According to r²SCAN, Sc₆Cu₅Si (space group #65) has a NN Sc–Cu separation of 2.78 Å and a NN Sc–Si separation of 2.82 Å.
According to r²SCAN, Sc4N2S3 (space group C2/m) has a NN Sc–N separation of 1.98 Å and a NN Sc–S separation of 2.55 Å.
At the r2SCAN+rVV10 level, C12H9NO3S2 (space group P-1) shows a NN C–H separation of 1.08 Å, a NN C–N separation of 1.16 Å, a NN C–O separation of 1.34 Å, a C–C nearest-neighbor distance of 1.37 Å and a NN C–S separation of 1.71 Å.
According to r²SCAN, BaGa₂Al₂ (space group #129) has a NN Ga–Al separation of 2.65 Å and a NN Ba–Al separation of 3.47 Å.
At the r²SCAN level, La₂Ir₃AuAs₄ (space group #115) shows a NN Ir–As separation of 2.45 Å, a NN Au–As separation of 2.62 Å and a NN La–As separation of 3.28 Å.
According to r²SCAN, HfTi₃P₂ (space group #107) has a Ti–Ti nearest-neighbor distance of 2.56 Å, a NN Ti–P separation of 2.59 Å and a NN Hf–P separation of 2.62 Å.
According to r2SCAN+U, Na₆VF₈ (space group #225) has a NN V–F separation of 2.08 Å and a NN Na–F separation of 2.30 Å.
At the r²SCAN level, CaNiGe2Si (space group I4mm) shows a NN Ni–Si separation of 2.22 Å, a NN Ni–Ge separation of 2.38 Å and a NN Ca–Si separation of 3.11 Å.
According to r²SCAN, TaOsSb (space group F-43m) has a NN Os–Sb separation of 2.68 Å and a NN Ta–Os separation of 2.68 Å.
According to r²SCAN, Ca₃Pt₉GeB₂ (space group #164) has a NN Pt–B separation of 2.09 Å, a NN Pt–Ge separation of 2.51 Å and a NN Ca–Pt separation of 2.86 Å.
At the r²SCAN level, HfIr₂Zn (space group #123) shows a NN Ir–Zn separation of 2.68 Å and a NN Hf–Ir separation of 2.76 Å.
According to r2SCAN+rVV10, Mg₂SeBr₂ (space group #164) has a NN Mg–Br separation of 2.67 Å and a NN Mg–Se separation of 2.73 Å.
At the r²SCAN level, Sc₂Co₃Zn (space group #166) shows a Co–Co nearest-neighbor distance of 2.45 Å, a NN Co–Zn separation of 2.53 Å and a NN Sc–Co separation of 2.86 Å.
At the r2SCAN+rVV10 level, C₇H₁₀N₂O₅ (space group #4) shows a NN H–O separation of 0.99 Å, a NN H–N separation of 1.05 Å, a NN C–H separation of 1.09 Å, a NN C–O separation of 1.25 Å, a NN C–N separation of 1.33 Å and a C–C nearest-neighbor distance of 1.35 Å.
At the r²SCAN level, Y5Ag2Ga2 (space group Cmce) shows a Ga–Ga nearest-neighbor distance of 2.56 Å, a NN Y–Ag separation of 3.02 Å and a NN Y–Ga separation of 3.03 Å.
At the r²SCAN level, Hf2ZrAu4Sn4 (space group I-42m) shows a NN Au–Sn separation of 2.73 Å, a NN Zr–Au separation of 2.73 Å and a NN Hf–Au separation of 2.75 Å.
At the r2SCAN+rVV10 level, FrCoP (space group #12) shows a NN Co–P separation of 2.18 Å and a NN Fr–P separation of 3.47 Å.
According to r2SCAN+rVV10, C16H10F4O2S2 (space group C2/c) has a NN C–H separation of 1.08 Å, a NN C–O separation of 1.22 Å, a NN C–F separation of 1.36 Å, a C–C nearest-neighbor distance of 1.37 Å and a NN C–S separation of 1.71 Å.
At the r²SCAN level, K₅BrO₆ (space group #12) shows a NN Br–O separation of 1.82 Å and a NN K–O separation of 2.60 Å.
At the r²SCAN level, Y₃IrGa₃Ge₂ (space group #189) shows a NN Ir–Ga separation of 2.64 Å, a NN Ga–Ge separation of 2.75 Å and a NN Y–Ir separation of 2.87 Å.
At the r²SCAN level, LaPt₂O₄ (space group #88) shows a NN Pt–O separation of 2.01 Å and a NN La–O separation of 2.45 Å.
At the r²SCAN level, Zr₄InSnC₂ (space group #187) shows a NN Zr–C separation of 2.30 Å, a NN Zr–Sn separation of 3.11 Å and a NN Zr–In separation of 3.17 Å.
At the r²SCAN level, CsNa4Cu3F12 (space group Im-3) shows a NN Cu–F separation of 1.84 Å, a NN Na–F separation of 2.29 Å and a NN Cs–F separation of 3.05 Å.
According to r²SCAN, MnFe₅ (space group #8) has a Fe–Fe nearest-neighbor distance of 2.46 Å and a Mn–Mn nearest-neighbor distance of 2.46 Å.